optB88-vdW//rev-vdW-DF2 gives CH2CCHC* → CHCCHC* + H* on Ru(10-11) (remark: not checked against measurements) a reaction energy for separately adsorbed reactants and products of -0.27 eV.

RPBE//rev-vdW-DF2 predicts that CH2N* → HCN* + H* on Mo(110) (remark: not checked against measurements) has a reaction energy for separately adsorbed reactants and products of -0.59 eV.